DFT results

Tl5BiTe4 (space group C2/m), (010) surface, 9.0 Å film by HSE06 hybrid DFT -> theoretical energy gap 1.1 eV
YTe2 (space group P4/nmm, No. 129) by HSE06 hybrid DFT -> theoretical energy gap 0.0 eV
V3W2Al(110) slab (space group P4/mmm, No. 123), film thickness 8.8 Å by r2SCAN+D3(BJ) -> theoretical energy gap 0.0 eV
TiPt5 (space group Cmmm), (100) surface, 3.9 Å film by HISS -> theoretical energy gap 0.0 eV
BiSbSSe2 (space group Pm, No. 6) by DD-r2SCANH -> theoretical energy gap 0.8 eV
V4Cr3(010) slab (space group Cm, No. 8), film thickness 4.3 Å by MS-PBEl -> theoretical energy gap 0.0 eV
TiZn (space group P4/mmm), (101) surface, 9.0 Å film by DFT-LDA -> theoretical energy gap 0.0 eV
TiNbC(11-20) slab (space group R3m, No. 160), film thickness 4.6 Å by r2SCAN meta-GGA -> theoretical energy gap 0.0 eV
WRh5(010) slab (space group Amm2, No. 38), film thickness 8.2 Å by HSE06 hybrid DFT -> theoretical energy gap 0.0 eV
In2AlPSb2 (space group I-4m2), (100) surface, 8.8 Å film by vdW-DF3-opt2 -> theoretical energy gap 0.7 eV
Sc3SeS2(001) slab (space group Immm, No. 71), film thickness 22.2 Å by HSE06 hybrid DFT -> theoretical energy gap 0.0 eV
Pd5Au2Te (space group I4/mmm, No. 139) by r2SCAN meta-GGA -> theoretical energy gap 0.0 eV
AsP3 (space group Cm, No. 8), sheet, thickness 1 layer by rVV10 -> theoretical energy gap 1.8 eV
FeAu4 (space group I4/mmm), (001) surface, 9.9 Å film by r2SCAN meta-GGA -> theoretical energy gap 0.0 eV
AgCu3 (space group R-3m, No. 166) by r2SCAN+D3(BJ)-ATM -> theoretical energy gap 0.0 eV
W3SeS (space group Cmcm, No. 63) by rev-vdW-DF2 -> theoretical energy gap 0.0 eV
ZrTaRu, (110) film, thickness ≈ 11 Å by HSE06 hybrid DFT -> theoretical energy gap 0.0 eV
Mg3Au2In(101) slab (space group P4/mmm, No. 123), film thickness 9.4 Å by HSE03+SOC -> theoretical energy gap 0.0 eV
YFeF6 (space group Fm-3m, No. 225) by HSE06 hybrid DFT -> theoretical energy gap 5.3 eV
Ba2LaAu (space group P4mm), (110) surface, 5.5 Å film by HSEsol+SOC -> theoretical energy gap 0.0 eV
CdHg3Te4 (space group Amm2) by HSE06 hybrid DFT -> theoretical energy gap 0.4 eV
Zr3NbN3 (space group Cmcm), (010) surface, 9.0 Å film by WC -> theoretical energy gap 0.0 eV
Hf3TaO (space group R-3m, No. 166) by OFR2 -> theoretical energy gap 0.0 eV
K2VBr6(001) slab (space group C2/m, No. 12), film thickness 11.8 Å by HISS -> theoretical energy gap 2.5 eV